Simulation summary

With r²SCAN, we obtain for an O atom (bonded to 2 In and 1 Zn; 3.00 Å from the defect) at interstitial H (charge -1; as H on metal; nearest metals Zn at 1.7 Å, In at 1.8 Å, Zn at 2.9 Å, In at 3.2 Å and Ga at 3.3 Å) in a-InGaZnO<sub>4</sub> at a low density of 4.75 g/cm³ (remark: such values missed their lab check; a learned potential made the glass; usually not the lowest form at this charge) a NQCC C_Q for ¹⁷O of -3.78 MHz and an EFG tensor asymmetry of 0.83.